First-principles data

Compound & Symmetry & Case & Method & Density of states within about 0.2 eV of the Fermi energy [states/eV per atom] \\
\hline
intermetallic NbMoAl$_4$ & No. 22 & pressure: 5 GPa & DFT (PBE) & 0.807 \\